When Pb2Sn2HgTe5 (No. 8) is calculated with LAK, the hole conductivity effective mass (directional harmonic mean) is 0.180 m_e.
When Ga2Al2BN5 (No. 160) is calculated with r2SCAN+rVV10, the hole conductivity effective mass (directional harmonic mean) is 0.649 m_e.
We ran r2SCAN meta-GGA on Cs2Rb2MgCd3P4 (Fmm2) and found that its hole conductivity effective mass (directional harmonic mean) is 0.591 m_e, its highest phonon frequency at q = 0 for the cell used in the calculation is 278.4 cm⁻¹ and its ΔH_mix relative to CsRbMg2P2 (P4mm) and CsRbCd2P2 (P4mm) is -3.493 meV per atom.
When SrPbAlNbO6 (F-43m) is calculated with r2SCAN meta-GGA, the hole conductivity effective mass (directional harmonic mean) is 0.957 m_e.
We ran GGA-PBEsol on MgBeGe2As4 (No. 82) and found that its hole conductivity effective mass (directional harmonic mean) is 0.159 m_e, its modulus of rigidity (Hill average) is 34.60 GPa, its E_VRH is 88.15 GPa, its C11 is 95.00 GPa, its C12 is 48.88 GPa and its C13 is 49.04 GPa.
We ran GGA-PBEsol on Fe4As3PTe4 (No. 1) (remark: doubtful) and found that its hole conductivity effective mass (directional harmonic mean) is 1.171 m_e.
We ran PBEsol+U on PbP2O6 (No. 12) and found that its hole conductivity effective mass (directional harmonic mean) is 1.587 m_e.
When K2CaSn2S4 (No. 12) is calculated with r2SCAN meta-GGA, the hole conductivity effective mass (directional harmonic mean) is 0.815 m_e, the modulus of rigidity (Hill average) is 11.23 GPa, the E_VRH is 28.12 GPa, the νH is 0.252 and the polycrystalline P-wave velocity is 3.424 km s⁻¹.
When BaAl2SiSe6 (No. 1) is calculated with r2SCAN meta-GGA (remark: doubtful), the hole conductivity effective mass (directional harmonic mean) is 1.090 m_e.
We ran r2SCAN meta-GGA on SrIn2P2 (R-3m) and found that its hole conductivity effective mass (directional harmonic mean) is 0.142 m_e.
When Ga2AlBN4 (No. 111) is calculated with DFT-LDA, the hole conductivity effective mass (directional harmonic mean) is 0.623 m_e, the modulus of rigidity (Hill average) is 141.4 GPa, the E_VRH is 356.4 GPa, the C11 is 377.4 GPa, the C12 is 180.3 GPa and the C13 is 189.0 GPa.
We ran DFT-LDA on MgZnSn2Se3Te (Cm) (remark: doubtful: the gap is so narrow that the bands may be inverted) and found that its hole conductivity effective mass (directional harmonic mean) is 0.161 m_e.
We ran GGA-PBEsol on BaTa2F6 (P-31m) (remark: doubtful) and found that its hole conductivity effective mass (directional harmonic mean) is 0.296 m_e.
We ran HSE12s on LiAgIn2Se4 (I-4) and found that its hole conductivity effective mass (directional harmonic mean) is 0.503 m_e, its modulus of rigidity (Hill average) is 15.57 GPa, its E_VRH is 41.33 GPa, its C11 is 51.63 GPa, its C12 is 32.05 GPa and its C13 is 34.75 GPa.
We ran r2SCAN meta-GGA on BaSr2S3 (Immm) and found that its hole conductivity effective mass (directional harmonic mean) is 0.824 m_e.
When Hf2SnPtSe8 (No. 156) is calculated with r2SCAN meta-GGA, the hole conductivity effective mass (directional harmonic mean) is 1.177 m_e.
When FrMnBr2Cl (No. 63) is calculated with r2SCAN+rVV10 (remark: not the ground state; doubtful), the hole conductivity effective mass (directional harmonic mean) is 1.101 m_e.
When Fe3TiSi2 (No. 164) is calculated with GGA-PBEsol, the hole conductivity effective mass (directional harmonic mean) is 0.365 m_e, the modulus of rigidity (Hill average) is 158.5 GPa, the E_VRH is 393.7 GPa, the highest phonon frequency at q = 0 for the cell used in the calculation is 368.5 cm⁻¹, the ΔH_mix relative to FeSi (Pm-3m) and FeTi (Pm-3m) is -175.4 meV per atom and the νH is 0.242.
When HfSi2S6 (No. 162) is calculated with r2SCAN+D3(BJ), the hole conductivity effective mass (directional harmonic mean) is 0.764 m_e, the highest phonon frequency at q = 0 for the cell used in the calculation is 486.0 cm⁻¹ and the ΔH_mix relative to SiS2 (P-3m1) and HfS2 (P-3m1) is 96.02 meV per atom.
When AlBP2 (No. 115) is calculated with r2SCAN meta-GGA, the hole conductivity effective mass (directional harmonic mean) is 0.320 m_e.
We ran GGA-PBEsol on AgRhS2 (No. 166) and found that its hole conductivity effective mass (directional harmonic mean) is 0.883 m_e, its modulus of rigidity (Hill average) is 25.63 GPa, its E_VRH is 71.06 GPa, its C11 is 136.3 GPa and its C12 is 61.55 GPa.
When ordered KAuI1.5Cl0.5 (No. 8) is calculated with HSE06 hybrid DFT, the hole conductivity effective mass (directional harmonic mean) is 1.380 m_e.
When BeCd2S2Se (No. 44) is calculated with r2SCAN+D3(BJ), the hole conductivity effective mass (directional harmonic mean) is 0.397 m_e.
When Rb2PdF3Cl (No. 38) is calculated with GGA-PBEsol (remark: doubtful), the hole conductivity effective mass (directional harmonic mean) is 1.979 m_e.